First-principles data

Formula & Symmetry & Case & Functional & Result & experimental value \\
\hline
FrK2Cu3Sb2 & R-3m & - & PET-MAD-S 1.6 (machine-learned potential) & K0 22 GPa & - \\
TeOCl4 & I4/m & fixed WOCl4 cell & DD-RSH-CAM & computed min. direct gap 2.973 eV & - \\
TiSi2-type RuAl2 & - & +3.6% strain along the [010] axis, no transverse cell relaxation & GGA-PBEsol & E_strain 16.72 meV atom⁻¹; axial stress under uniaxial loading (tensile positive) 10.28 GPa & - \\
Co6NiSn2Si2 & P3m1 & - & r²SCAN & ΔHf -0.07 eV per atom & - \\
Co3InSn2 & P4mm & - & SCAN+rVV10 & density of states within about 0.2 eV of the Fermi energy 0.636 states/eV per atom; spin polarization near the Fermi level -57.00 %; largest on-site spin moment 1.827 μ_B & - \\
In3Al4As4Bi3 & R3m & fixed In3Al4As4Sb3 cell & HSE & computed VBM–CBM gap 0.00 eV & - \\
Y2ScZn6Al6 & Fmmm & +2.4% uniaxial strain along [001], other dimensions held & r2SCAN+rVV10 & density of states within about 0.4 eV of the Fermi energy 0.271 states/eV per atom; E_strain 5.202 meV atom⁻¹; axial stress under uniaxial loading (tensile positive) 3.670 GPa & - \\
NiBeZn2S4 & I-42m & - & r²SCAN & ΔHf -0.83 eV per atom & - \\
TiSnPtSe6 & Cm & - & r2SCAN+rVV10 & crystallographic density Dx 6.556 g cm⁻³; average nearest-neighbor distance 2.547 Å; a 13.97 Å; b lattice parameter 3.706 Å; unit cell dimension c 8.508 Å; conventional unit cell angle β 106.1 deg & - \\
MnHgF2 & C2/m & +2% biaxial strain in the (001) plane & HSE & computed VBM–CBM gap 0.96 eV & - \\
tetragonal tungsten bronze K0.6Li0.4NbO3 & P4/mbm & (110) in-plane biaxial strain of +3% & HSE & computed VBM–CBM gap 2.93 eV & unstrained K0.6Li0.4NbO3 (P4bm): band gap 3.2 eV (298 K) \\
Ba2HfS4 & Pbam & - & GLLB-SC & computed VBM–CBM gap 3.05 eV & - \\